formula	space group	method	magnetic moment [μB/atom]
Na3Li3Al2F12	Ia-3d	r2SCAN+rVV10	0.00
MoTiBr$_{6}$	F222	r2SCAN+rVV10	0.00
Ba2PdUO6	Fm-3m	r2SCAN+U	0.00
PdNaKS$_{2}$	Pmmn	r2SCAN+rVV10	0.00